Relaxed structures from a DFT study of one Ar atom in amorphous Sc2O3

They can include metastable forms, forms that only their symmetry keeps from distorting, and reference structures, such as a clean host or a free molecule. Many lattices were held, and may come from another functional. Learned potentials proposed many of the starting structures, and made any amorphous part.

A cell of the film with one added Ar (1 Ar, 63 O and 42 Sc atoms), relaxed in r2SCAN+rVV10:
106
Lattice="10.6758 -0.2415 -0.0293 -0.237 10.7032 0.0977 -0.0267 0.1003 10.9111" pbc="T T T"
Sc 9.02 8.45 0.089
Sc 8.229 1.438 0.232
Sc 3.238 1.966 0.333
Sc 6.199 3.868 0.343
O 9.434 10.351 0.359
Sc 8.909 5.309 0.61
Sc 5.492 10.033 0.579
O 2.571 3.9 0.811
O 2.275 7.358 0.767
O 1.53 0.793 0.958
Sc 6.152 7.037 0.978
O 8.09 3.478 1.117
Sc 2.359 9.613 1.131
Sc 3.393 5.756 1.215
O -0.047 4.744 1.363
O 9.611 7.036 1.478
O 7.236 8.734 1.548
O 6.48 0.918 1.599
O 0.73 9.08 2.103
O 4.194 9.395 2.13
Sc 10.647 -0.1 2.15
O 9.034 1.175 2.192
O 7.385 5.912 2.168
O 3.708 1.927 2.252
O 5.574 3.855 2.251
Sc 0.846 7.086 2.421
Sc 9.621 3.067 2.451
O 4.796 6.642 2.5
Sc 2.412 3.374 2.819
O 2.176 5.447 2.817
Sc 5.45 2.046 3.129
Sc 8.508 7.495 3.084
Sc 7.427 10.427 3.054
O 0.669 2.514 3.271
O 9.088 9.423 3.426
Ar 2.331 0.109 3.568
Sc 6.01 5.31 3.613
Sc 4.332 8.301 3.771
O 2.285 7.68 4.005
O 10.21 6.813 4.093
O 6.984 1.081 4.298
O 9.131 3.65 4.31
O 3.619 3.939 4.367
O 6.308 9.098 4.41
Sc 2.801 5.734 4.74
O 7.635 6.366 4.791
O 4.505 1.245 4.974
O 6.161 3.753 5.075
Sc 0.341 2.979 5.234
O 4.814 6.537 5.21
O 0.854 4.948 5.347
Sc 9.398 5.367 5.372
Sc 0.848 7.873 5.502
Sc 7.848 2.432 5.556
O 3.882 9.371 5.626
Sc 5.858 -0.079 5.66
O 9.613 1.43 5.716
O 2.017 2 5.779
O 0.88 9.755 5.897
Sc 2.813 0.179 6.017
Sc 4.277 2.977 5.981
Sc 7.302 8.102 5.971
O 2.307 6.802 6.5
O 8.577 9.406 6.641
Sc 10.363 -0.082 6.716
Sc 6.424 5.1 6.712
O 8.281 4.071 6.88
O 10.32 6.456 6.949
Sc 4.057 7.73 6.891
O 6.855 1.151 7.042
O 2.965 4.119 7.289
O 5.951 8.956 7.332
Sc 1.208 5.312 7.41
O 7.474 6.675 7.433
O 3.953 1.154 7.642
O 0.301 3.45 7.556
O 5.428 3.656 7.663
Sc 2.001 2.396 7.806
O 1.435 0.426 7.972
O 4.981 6.248 8.019
Sc 7.57 10.308 8.31
O 9.478 0.731 8.467
O 3.046 8.505 8.452
Sc 9.155 3.051 8.588
Sc 9.121 6.588 8.617
Sc 5.815 1.933 8.747
Sc 4.064 4.743 8.977
Sc 6.274 7.538 8.99
Sc 2.913 10.352 9.021
O 8.041 8.602 9.247
O 2.015 5.579 9.377
O 9.752 4.829 9.513
O 7.378 2.912 9.65
O 6.805 0.375 9.844
O 1.844 2.437 9.758
O 10.362 7.489 9.835
Sc 1.65 7.666 9.762
Sc 0.424 0.824 9.99
O 4.716 3.008 10.145
O 1.45 9.684 10.207
O 7.507 6.389 10.356
O 10.03 2.356 10.456
O 5.319 8.374 10.503
O 3.998 0.236 10.631
Sc 0.787 4.133 10.562
O 4.947 5.58 10.816

A cell of the film with one added Ar (1 Ar, 63 O and 42 Sc atoms), relaxed in r2SCAN+rVV10:
106
Lattice="10.6758 -0.2415 -0.0293 -0.237 10.7032 0.0977 -0.0267 0.1003 10.9111" pbc="T T T"
Sc 3.259 2.174 0.084
Sc 9.012 8.606 0.112
Sc 8.176 1.546 0.246
Sc 6.191 4.064 0.236
O 9.474 10.472 0.418
Sc 5.592 10.088 0.486
Sc 8.836 5.376 0.591
O 1.464 1.068 0.89
O 2.467 3.782 0.921
O 1.963 6.602 0.872
Sc 6.073 7.118 0.954
O 7.976 3.559 1.171
Sc 3.503 5.453 1.407
O 9.566 7.068 1.415
O 10.529 4.543 1.483
O 7.245 8.789 1.492
O 6.529 0.937 1.577
Sc 2.763 10.45 1.581
O 3.807 1.652 2.031
Ar 0.837 8.838 2.036
O 8.979 1.267 2.224
O 5.334 3.928 2.154
O 7.353 5.974 2.154
O 4.353 9.405 2.192
Sc 0.059 0.532 2.406
Sc 9.462 3.143 2.524
Sc 0.808 6.321 2.532
O 4.818 6.619 2.504
Sc 2.373 2.924 2.847
O 2.237 5.011 3.011
Sc 7.453 10.419 3.019
Sc 5.455 2.05 3.092
Sc 8.505 7.517 3.064
O 1.976 0.158 3.28
O 0.489 2.465 3.314
O 9.205 9.477 3.291
Sc 6.044 5.306 3.594
Sc 4.256 8.131 3.748
O 2.284 7.373 3.954
O 10.142 6.725 4.057
O 6.924 1.04 4.263
O 9.026 3.633 4.377
O 6.437 9.018 4.402
O 3.426 3.46 4.479
O 7.595 6.337 4.817
O 4.444 1.112 4.871
Sc 2.824 5.382 4.91
O 6.108 3.666 4.978
Sc 2.618 0.029 5.072
O 4.805 6.286 5.181
Sc 0.187 2.929 5.324
O 0.745 4.923 5.346
Sc 9.309 5.336 5.449
Sc 0.875 7.696 5.465
O 3.853 9.239 5.478
Sc 7.763 2.366 5.596
O 9.475 1.34 5.727
Sc 5.564 10.503 5.68
O 1.519 1.527 5.917
O 0.896 9.559 5.947
Sc 7.409 8.122 6.009
Sc 4.411 2.783 6.07
O 2.326 6.679 6.506
Sc 6.366 5.16 6.648
O 8.707 9.389 6.735
Sc 10.55 -0.058 6.751
O 8.214 4.05 6.872
O 10.315 6.454 6.941
Sc 3.971 7.738 6.899
O 6.695 1.116 7.017
O 2.924 4.039 7.114
O 5.961 8.941 7.261
Sc 1.141 5.262 7.443
O 0.233 3.425 7.51
O 7.53 6.665 7.454
O 5.456 3.688 7.632
Sc 2.018 2.256 7.747
O 3.908 1.335 7.751
O 4.986 6.28 7.952
Sc 7.623 10.385 8.255
O 1.323 0.364 8.399
O 9.415 0.907 8.469
O 2.999 8.461 8.456
Sc 9.122 3.175 8.598
Sc 9.236 6.831 8.611
Sc 5.743 1.924 8.803
Sc 3.994 4.802 8.846
Sc 6.279 7.537 8.954
Sc 2.907 10.305 9.088
O 2.032 5.558 9.284
O 8.02 8.629 9.281
O 9.789 5.028 9.527
O 1.79 2.707 9.659
O 7.327 2.994 9.676
O 6.902 0.427 9.828
O -0.187 8.048 9.838
Sc 1.78 7.683 10.014
Sc 0.304 1.1 10.053
O 4.703 3.232 10.059
O 7.355 6.312 10.367
O 5.329 8.449 10.433
O 4.226 0.534 10.512
O 9.972 2.573 10.494
Sc 0.823 4.321 10.607
O 2.137 9.5 10.745
O 4.824 5.701 10.789

A cell of the film with one added Ar (1 Ar, 63 O and 42 Sc atoms), relaxed in r2SCAN+rVV10:
106
Lattice="10.6758 -0.2415 -0.0293 -0.237 10.7032 0.0977 -0.0267 0.1003 10.9111" pbc="T T T"
O 9.679 -0.048 0.149
Sc 3.303 2.158 0.107
Sc 8.201 1.581 0.176
Sc 6.202 4.102 0.193
Sc 9.143 8.704 0.29
Sc 5.596 10.039 0.44
Sc 8.874 5.352 0.494
O 1.513 1.056 0.804
O 2.468 3.789 0.897
O 1.936 6.703 0.881
Sc 6.017 7.108 0.947
O 8.001 3.569 1.154
Sc 3.435 5.485 1.358
O 9.639 6.99 1.384
O 7.11 8.788 1.43
O 6.54 0.923 1.526
O 10.561 4.543 1.459
Sc 2.742 10.333 1.55
O 3.727 1.607 2.103
O 5.338 3.896 2.121
Sc 0.129 0.485 2.157
O 9.024 1.254 2.189
O 7.323 6.028 2.218
O 4.38 9.369 2.181
O 4.758 6.582 2.447
O 9.328 9.294 2.368
Sc 9.515 3.134 2.49
Sc 0.732 6.489 2.47
Sc 2.355 3.024 2.815
Sc 7.508 10.426 2.828
Sc 5.453 2.022 3.049
O 2.18 5.076 2.995
Sc 8.431 7.518 3.015
O 1.614 10.369 3.247
O 0.545 2.367 3.307
Sc 5.982 5.29 3.593
Sc 4.024 8.03 3.655
O 2.112 7.442 3.873
O 10.029 6.815 4.101
O 6.98 0.998 4.185
O 9.062 3.565 4.352
O 7.017 8.998 4.368
O 3.417 3.455 4.454
Ar 9.738 10.035 4.653
O 4.484 1.062 4.853
Sc 2.769 5.339 4.895
O 7.492 6.192 4.948
O 6.093 3.625 4.952
O 4.673 6.332 5.055
Sc 2.414 10.663 5.055
Sc 0.197 2.874 5.331
O 0.719 4.876 5.339
Sc 9.327 5.292 5.41
O 3.984 9.197 5.353
Sc 0.856 7.734 5.492
Sc 7.776 2.333 5.582
Sc 5.69 10.448 5.588
O 1.554 1.46 5.897
O 9.478 1.419 5.968
Sc 4.436 2.757 6.021
Sc 7.539 8.017 6.078
O 1.179 9.513 6.175
O 2.316 6.69 6.455
Sc 6.435 5.127 6.644
O 8.226 4.038 6.826
Sc 3.986 7.726 6.844
O 10.334 6.447 6.883
Sc -0.018 0.16 6.971
O 6.739 1.018 6.968
O 2.938 4.053 7.063
O 8.972 9.057 7.083
O 6.079 8.893 7.183
Sc 1.14 5.276 7.428
O 0.275 3.428 7.553
O 5.476 3.648 7.59
O 7.579 6.595 7.566
Sc 2.093 2.276 7.722
O 3.948 1.328 7.752
O 4.99 6.249 7.875
Sc 7.657 10.29 8.332
O 1.403 0.405 8.438
O 3.06 8.464 8.443
O 9.468 0.785 8.475
Sc 9.337 7.188 8.496
Sc 9.134 3.347 8.576
Sc 5.779 1.921 8.747
Sc 3.996 4.784 8.836
Sc 6.283 7.412 8.997
Sc 2.951 10.298 9.098
O 2.035 5.592 9.258
O 9.796 5.165 9.484
O 7.963 8.555 9.491
O 1.883 2.765 9.629
O 7.368 3.012 9.622
O 6.902 0.433 9.793
O -0.125 8.214 9.845
Sc 0.325 1.218 9.976
O 4.744 3.199 10.034
Sc 1.802 7.699 9.998
O 9.997 2.68 10.421
O 5.268 8.411 10.384
O 4.219 0.506 10.526
O 7.152 6.088 10.453
Sc 0.854 4.363 10.566
O 4.686 5.678 10.72
O 2.125 9.468 10.788

A cell of the film (63 O and 42 Sc atoms), relaxed in r2SCAN+rVV10:
105
Lattice="10.6758 -0.2415 -0.0293 -0.237 10.7032 0.0977 -0.0267 0.1003 10.9111" pbc="T T T"
Sc 8.219 1.436 0.185
Sc 3.341 2.174 0.16
Sc 6.286 3.991 0.247
Sc 5.452 10.106 0.481
Sc 8.98 5.371 0.605
O 2.607 3.92 0.82
O 2.143 6.964 0.943
Sc 6.213 7.088 0.925
O 1.562 1.291 0.961
O 8.119 3.505 1.134
Sc 3.557 5.614 1.32
O 9.805 7.153 1.437
O 6.547 0.912 1.542
O -0.007 4.786 1.485
O 7.355 8.721 1.53
Sc 2.462 10.392 1.585
O 3.751 1.629 2.144
O 5.421 3.88 2.137
O 7.484 5.906 2.089
O 4.239 9.468 2.171
O 9.11 1.058 2.253
Sc 9.603 3.02 2.432
Sc 0.899 6.542 2.491
O 4.935 6.659 2.486
Sc 2.397 3.09 2.747
O 2.342 5.154 2.935
Sc 8.593 7.453 3.031
Sc 7.359 10.334 2.984
Sc 5.446 2.031 3.105
O 1.464 10.405 3.35
O 0.625 2.486 3.372
Sc 10.495 0.224 3.482
Sc 6.103 5.266 3.55
Sc 4.279 8.199 3.692
O 8.999 9.338 3.678
O 2.264 7.453 3.943
O 10.199 6.701 4.048
O 6.906 0.984 4.237
O 9.11 3.583 4.298
O 6.249 9.004 4.385
O 3.415 3.513 4.456
O 7.63 6.334 4.742
O 4.391 1.101 4.851
O 6.151 3.583 4.92
Sc 2.859 5.444 4.875
Sc 2.362 10.68 5.097
O 4.861 6.169 5.179
O 9.657 1.142 5.253
Sc 0.304 3.003 5.309
O 0.809 4.96 5.329
Sc 9.328 5.304 5.395
Sc 7.822 2.306 5.52
Sc 0.859 7.716 5.459
O 3.78 9.233 5.508
Sc 5.502 10.504 5.689
O 1.597 1.532 5.862
Sc 7.397 8.141 5.923
O 0.806 9.61 5.911
Sc 4.373 2.783 6.031
O 2.331 6.732 6.51
Sc 6.329 5.163 6.58
O 8.635 9.432 6.695
Sc 10.472 -0.031 6.76
O 8.236 4.001 6.787
O 6.658 1.13 6.931
O 10.293 6.419 6.909
Sc 3.943 7.791 6.979
O 2.921 4.054 7.136
O 5.928 8.936 7.248
O 0.259 3.428 7.448
O 7.484 6.659 7.374
Sc 1.166 5.296 7.454
O 5.438 3.702 7.587
Sc 1.998 2.266 7.738
O 3.888 1.307 7.757
O 4.948 6.291 7.961
O 9.233 1.063 8.114
Sc 7.558 10.37 8.239
O 1.213 0.425 8.368
Sc 9.136 3.114 8.556
Sc 9.16 6.707 8.588
O 2.974 8.532 8.561
Sc 5.782 1.96 8.723
Sc 4.012 4.773 8.87
Sc 6.286 7.532 8.934
Sc 2.787 10.401 9.072
O 8.008 8.613 9.192
O 2.043 5.608 9.325
O 9.847 4.951 9.508
O 7.374 2.967 9.649
O 1.915 2.683 9.652
O 10.427 7.691 9.725
O 6.774 0.428 9.772
Sc 1.689 7.76 10.038
O 4.784 3.185 10.06
Sc 0.463 0.988 10.253
O 7.56 6.386 10.327
O 10.031 2.472 10.432
O 5.387 8.43 10.47
O 4.058 0.431 10.564
Sc 0.854 4.22 10.552
O 1.639 9.722 10.72
O 4.993 5.683 10.766
Sc 9.012 8.664 10.926
O 9.21 10.573 10.915

A cell of the film with one added Ar (1 Ar, 63 O and 42 Sc atoms), relaxed in r2SCAN+rVV10:
106
Lattice="10.9711 0.2395 -0.0408 0.2362 10.6933 0.0107 -0.0471 0.0091 10.8059" pbc="T T T"
Sc 5.182 0.532 -0.019
Sc 2.272 2.529 0.34
O 4.064 7.023 0.27
O 7.048 4.126 0.398
O 7.428 7.456 0.482
O 3.718 4.3 0.617
Sc 0.303 5.485 0.658
Sc 8.301 2.445 0.924
Sc 5.551 8.211 0.948
Sc 0.55 10.613 1.001
O 3.97 1.743 1.242
O 0.809 3.7 1.205
Sc 8.195 5.631 1.216
O 6.622 1.438 1.337
Sc 9.117 8.553 1.393
O 2.268 9.376 1.449
Sc 5.38 3.226 1.524
O 1.712 6.704 1.551
O 5.15 10.035 1.747
O 9.688 1.284 1.804
O 9.923 6.673 1.885
Sc 3.749 5.98 2.025
O 1.41 1.218 2.14
O 9.165 3.987 2.147
O 10.708 9.453 2.351
Sc 3.097 0.082 2.496
Sc 10.804 2.832 2.733
O 7.877 9.416 2.673
O 5.225 7.372 2.77
O 4.984 4.616 2.936
Sc 1.445 8.149 3.055
Sc 6.098 0.442 3.161
Ar 2.532 3.413 3.241
O 7.739 6.226 3.193
O 6.223 2.548 3.605
Sc 9.606 10.786 3.623
Sc 9.661 5.699 3.793
O 2.853 6.59 3.83
Sc 7.009 8.027 3.868
O 4.166 0.921 4.05
O 2.865 9.356 4.034
Sc 6.553 4.864 4.189
O 0.266 6.969 4.347
O 10.218 1.823 4.42
O 0.188 4.197 4.352
O 7.604 0.439 4.606
Sc 4.255 7.812 4.609
O 5.705 9.336 4.721
Sc 4.441 2.827 4.841
O 8.397 4.198 4.842
Sc 1.65 5.471 4.985
O 10.558 9.997 5.192
Sc 7.536 2.331 5.359
O 5.983 6.433 5.421
O 8.205 8.318 5.471
O 3.366 4.478 5.699
Sc 3.599 10.497 5.749
O 5.929 3.692 5.843
Sc 10.23 8.152 5.755
Sc 10.005 3.94 6.11
O 9.644 6.112 6.103
Sc 10.878 0.957 6.229
O 3.523 1.916 6.407
O 3.517 8.251 6.411
Sc 6.929 9.951 6.35
O 6.578 1.311 6.841
O 9.001 2.275 6.806
Sc 7.738 6.733 6.817
O 0.65 2.578 6.946
O 1.948 10.648 6.864
Sc 5.11 5.128 7.045
O 1.366 5.522 6.999
O 4.996 10.321 7.235
Sc 2.421 3.48 7.26
O 0.304 7.994 7.528
Sc 2.236 7.358 7.64
O 6.546 8.138 7.627
Sc 4.856 1.645 7.997
O 6.946 5.247 7.962
O 8.311 10.025 7.972
O 9.871 4.408 8.123
O 10.474 0.649 8.242
Sc 4.727 8.597 8.232
Sc 8.011 1.27 8.329
O 4.226 3.765 8.331
Sc 10.637 6.239 8.269
O 4.002 6.433 8.26
O 8.999 7.437 8.424
Sc 10.184 9.451 8.787
Sc 10.85 2.694 8.885
Sc 2.005 10.636 8.893
O 2.864 8.787 9.014
O 1.746 3.614 9.302
Sc 8.156 4.426 9.299
O 6.291 1.515 9.437
Sc 7.565 8.543 9.41
O 3.517 0.93 9.45
Sc 3.26 5.107 9.66
O 1.305 6.347 9.69
O 8.922 2.55 9.787
O 5.714 9.29 9.981
O 0.696 9.342 10.164
O 0.884 1.278 10.291
O 9.445 5.529 10.375
O 9.015 9.525 10.483
Sc 2.152 7.999 10.78

A cell of the film with one added Ar (1 Ar, 63 O and 42 Sc atoms), relaxed in r2SCAN+rVV10:
106
Lattice="10.9711 0.2395 -0.0408 0.2362 10.6933 0.0107 -0.0471 0.0091 10.8059" pbc="T T T"
O 4.035 6.968 0.268
Sc 2.27 2.56 0.437
O 7.031 4.13 0.446
O 7.434 7.445 0.47
O 3.756 4.281 0.622
Sc 0.326 5.496 0.709
Sc 8.279 2.444 0.933
Sc 5.532 8.144 0.932
Sc 0.558 10.64 0.976
O 3.984 1.716 1.248
Sc 8.215 5.635 1.205
O 6.614 1.399 1.321
O 0.99 3.809 1.439
Sc 9.124 8.569 1.384
O 2.274 9.391 1.449
Sc 5.349 3.188 1.565
O 1.7 6.746 1.565
O 5.153 9.979 1.733
O 9.7 1.308 1.794
O 9.918 6.699 1.894
O 1.445 1.252 2.027
O 9.21 4.002 2.119
Sc 3.671 5.915 2.058
O 10.707 9.484 2.339
Sc 3.132 0.079 2.471
Sc 10.797 2.884 2.727
O 7.877 9.405 2.671
O 5.212 7.257 2.759
Sc 6.125 0.413 3.131
O 4.682 4.42 3.108
Sc 1.437 8.184 3.064
O 7.706 6.185 3.158
O 6.325 2.621 3.528
Sc 9.587 10.808 3.614
Sc 9.642 5.74 3.814
O 2.814 6.614 3.844
Sc 7.003 7.997 3.849
O 4.286 0.903 4.025
O 2.876 9.392 4.031
Sc 6.503 4.839 4.15
O 0.167 4.228 4.339
O 0.244 7.003 4.344
O 10.049 1.876 4.431
Ar 1.818 2.076 4.469
O 7.578 0.422 4.603
Sc 4.247 7.804 4.603
Sc 4.418 2.868 4.734
O 5.711 9.286 4.703
O 8.352 4.264 4.878
Sc 1.629 5.474 4.989
O 10.564 10.03 5.182
Sc 7.555 2.331 5.338
O 5.964 6.402 5.412
O 8.211 8.282 5.438
O 3.286 4.427 5.645
O 5.889 3.663 5.805
Sc 10.23 8.177 5.76
Sc 3.619 10.504 5.763
Sc 9.983 3.964 6.117
O 9.671 6.127 6.107
Sc 10.827 0.979 6.258
Sc 6.942 9.943 6.331
O 3.598 1.914 6.428
O 3.509 8.263 6.401
O 6.621 1.301 6.84
O 8.995 2.301 6.824
Sc 7.748 6.701 6.801
O 1.942 10.683 6.867
O 0.633 2.596 6.982
Sc 5.119 5.109 7.034
O 1.376 5.531 7.017
O 5.028 10.303 7.216
Sc 2.441 3.465 7.277
O 0.303 8.002 7.534
Sc 2.238 7.364 7.642
O 6.558 8.112 7.608
O 6.942 5.215 7.947
O 8.331 9.995 7.939
Sc 4.899 1.64 7.977
O 9.852 4.426 8.122
O 4.008 6.429 8.238
Sc 4.738 8.578 8.212
O 10.433 0.663 8.25
Sc 8.04 1.25 8.331
O 4.227 3.771 8.333
Sc 10.655 6.239 8.291
O 8.994 7.4 8.434
Sc 10.195 9.453 8.791
Sc 10.851 2.72 8.897
Sc 2.037 10.655 8.893
O 2.879 8.789 9.011
O 1.732 3.656 9.348
Sc 8.164 4.429 9.301
O 3.561 0.899 9.427
O 6.326 1.475 9.439
Sc 7.57 8.529 9.392
Sc 3.274 5.117 9.674
O 1.305 6.37 9.713
O 8.919 2.566 9.803
O 5.709 9.242 9.973
O 0.714 9.37 10.153
O 0.903 1.317 10.27
O 9.489 5.498 10.392
O 9.011 9.53 10.468
Sc 5.15 0.504 10.764
Sc 2.159 8.011 10.779

A cell of the film with one added Ar (1 Ar, 63 O and 42 Sc atoms), relaxed in r2SCAN+rVV10:
106
Lattice="10.9711 0.2395 -0.0408 0.2362 10.6933 0.0107 -0.0471 0.0091 10.8059" pbc="T T T"
O 3.953 7.085 0.346
Sc 2.325 2.602 0.464
O 3.788 4.308 0.543
O 7.486 7.558 0.602
O 7.073 4.077 0.729
Sc 0.299 5.48 0.763
Sc 8.349 2.478 0.991
Sc 5.515 8.195 0.964
Sc 0.617 10.689 1.055
O 4.016 1.708 1.219
Sc 8.246 5.686 1.22
O 6.691 1.366 1.297
Sc 9.147 8.64 1.387
O 1.13 3.862 1.491
O 2.281 9.432 1.457
Sc 5.387 3.172 1.572
O 1.656 6.766 1.585
O 5.189 10.002 1.748
O 9.775 1.363 1.863
O 9.915 6.766 1.893
Sc 3.635 5.923 2.036
O 9.406 4.12 2.147
O 1.521 1.322 2.207
O 10.741 9.533 2.375
Sc 3.152 0.094 2.497
O 7.939 9.47 2.721
Sc 10.967 2.896 2.819
O 5.241 7.245 2.757
Sc 6.162 0.431 3.126
O 4.653 4.417 3.074
Sc 1.439 8.195 3.085
O 7.734 6.174 3.194
O 6.281 2.589 3.492
Sc 9.641 10.84 3.653
Sc 9.658 5.661 3.772
O 2.829 6.63 3.836
Sc 7.039 8.014 3.807
O 4.231 0.914 4.026
O 2.881 9.39 4.032
Sc 6.478 4.825 4.098
O 0.246 6.994 4.339
O 0.247 4.174 4.38
O 10.306 1.843 4.473
O 7.61 0.477 4.618
Sc 4.301 2.871 4.647
Sc 4.277 7.802 4.591
O 5.739 9.299 4.669
O 8.347 4.171 4.805
Sc 1.624 5.497 4.984
O 10.533 9.996 5.232
Sc 7.455 2.353 5.376
O 5.919 6.377 5.382
O 8.183 8.283 5.446
O 3.242 4.418 5.593
O 5.786 3.626 5.72
Sc 3.57 10.511 5.742
Sc 10.195 8.134 5.751
Sc 9.977 3.903 6.085
O 9.63 6.079 6.051
Sc 10.871 0.951 6.266
O 3.473 1.9 6.344
Sc 6.934 9.933 6.315
O 3.501 8.28 6.378
O 8.959 2.273 6.798
Sc 7.72 6.666 6.757
O 6.579 1.287 6.856
Sc 5.084 5.077 6.946
O 1.929 10.619 6.916
O 0.622 2.559 6.983
O 1.356 5.55 7.014
Sc 2.395 3.45 7.199
O 5.004 10.31 7.183
Sc 2.207 7.405 7.601
O 0.219 7.973 7.572
O 6.515 8.074 7.605
O 7.037 4.992 7.67
Sc 4.845 1.649 7.937
O 8.317 9.982 7.943
O 9.91 4.397 8.105
O 3.915 6.408 8.161
Sc 4.71 8.606 8.192
O 10.438 0.698 8.295
Sc 8.007 1.257 8.333
O 4.18 3.752 8.256
Sc 10.651 6.239 8.311
O 8.879 7.251 8.453
Sc 10.202 9.513 8.811
Sc 10.874 2.702 8.922
Sc 2.042 10.658 8.939
O 2.844 8.777 9.012
Sc 8.243 4.432 9.188
O 1.715 3.624 9.33
O 3.566 0.881 9.406
O 6.277 1.541 9.408
Sc 7.567 8.529 9.382
Sc 3.163 5.088 9.599
O 1.261 6.346 9.748
O 8.903 2.589 9.81
Ar 5.946 5.884 9.909
O 5.708 9.242 9.963
O 0.691 9.416 10.201
O 0.932 1.341 10.356
O 9.483 5.475 10.393
O 8.994 9.557 10.441
Sc 5.179 0.518 10.747
Sc 2.108 8.02 10.801

A cell of the film with one added Ar (1 Ar, 63 O and 42 Sc atoms), relaxed in r2SCAN+rVV10:
106
Lattice="10.9711 0.2395 -0.0408 0.2362 10.6933 0.0107 -0.0471 0.0091 10.8059" pbc="T T T"
O 7.041 4.362 0.027
Sc 2.112 8.017 0.019
Ar 8.598 10.741 0.121
O 3.866 4.25 0.391
O 3.861 6.887 0.379
Sc 2.416 2.657 0.451
O 7.382 7.46 0.671
Sc 0.157 5.372 1.025
Sc 5.424 8.026 0.987
Sc 0.493 0.098 1.117
O 4.051 1.687 1.086
Sc 8.373 2.724 1.15
Sc 5.473 3.328 1.264
Sc 8.094 5.611 1.318
O 6.626 1.569 1.385
Sc 9.268 8.482 1.412
O 2.364 9.464 1.482
O 1.486 6.846 1.584
O 5.245 9.93 1.698
O 1.574 4.098 1.759
O 9.889 1.55 1.887
Sc 3.242 5.599 1.964
O 9.725 4.254 2.081
O 9.849 6.768 2.054
O 1.657 1.413 2.245
O 7.098 3.956 2.377
O 10.769 9.606 2.36
Sc 3.266 0.139 2.479
O 8.033 9.507 2.758
O 5.365 7.181 2.855
Sc 6.236 0.323 3.021
Sc 0.186 2.714 2.963
O 4.5 4.21 2.97
Sc 1.485 8.24 3.099
O 7.793 6.287 3.341
Sc 9.458 0.289 3.615
O 4.481 1.054 3.85
O 2.836 6.628 3.775
Sc 7.079 8.089 3.816
Sc 6.278 4.993 3.876
Sc 9.631 5.675 3.894
O 7.701 1.165 4.074
O 2.937 9.466 4.05
O 0.297 7.137 4.429
O 10.637 1.793 4.472
O 0.304 4.238 4.48
Sc 4.043 2.874 4.586
Sc 4.302 7.769 4.596
O 5.776 9.352 4.714
O 8.413 4.213 4.876
Sc 1.622 5.607 5.064
O 5.716 3.553 5.322
O 5.775 6.364 5.43
O 10.166 10.111 5.393
Sc 7.476 2.515 5.483
O 3.194 4.43 5.642
O 8.095 8.27 5.556
Sc 10.114 8.171 5.798
Sc 3.461 10.413 5.846
O 9.586 6.139 6.02
Sc 10.05 3.993 6.189
Sc 10.811 0.981 6.339
O 3.384 1.814 6.291
O 3.378 8.186 6.375
Sc 6.851 9.739 6.525
Sc 7.605 6.465 6.649
O 6.642 1.142 6.795
O 8.991 2.295 6.791
Sc 4.987 4.983 6.873
O 1.81 10.506 6.984
O 0.609 2.525 7.098
O 1.319 5.526 7.072
O 4.934 10.208 7.246
Sc 2.329 3.456 7.265
O 6.865 4.728 7.54
O 6.482 7.972 7.61
O 11.017 8.144 7.629
Sc 2.088 7.35 7.703
Sc 4.843 1.581 7.884
O 9.937 4.435 8.143
O 4.153 3.66 8.194
O 3.986 6.382 8.165
O 8.285 9.849 8.222
Sc 8.051 1.256 8.339
Sc 4.666 8.453 8.255
O 10.304 0.77 8.396
O 8.438 6.598 8.501
Sc 10.496 6.265 8.652
Sc 10.254 9.52 8.866
Sc 10.796 2.769 9.027
O 2.814 8.776 9.049
Sc 2.037 10.694 8.995
Sc 8.093 4.552 9.167
O 3.568 0.859 9.359
O 6.248 1.429 9.362
O 1.718 3.676 9.389
Sc 7.578 8.184 9.404
Sc 3.187 5.157 9.575
O 1.382 6.42 9.67
O 8.847 2.642 9.844
O 5.704 9.075 9.975
O 9.507 8.296 10.228
O 0.725 9.565 10.27
O 0.959 1.423 10.413
O 9.624 5.417 10.472
Sc 5.131 0.448 10.69
